Compound & System & Theory & Remark & Molecular ΔE$_{ads}$ (negative for binding) [eV] \\
\hline
clean tungsten (110) surface & MoCl5 adsorbed on a full inhibitor layer of CF3COOH (bound by CF3COOH → C2OF3* + O* + ½ H2; 3.4 per nm²), less one molecule per cell,, in-plane cell area 1.48 nm² & r²SCAN+rVV10 & not checked against measurements & -2.65 \\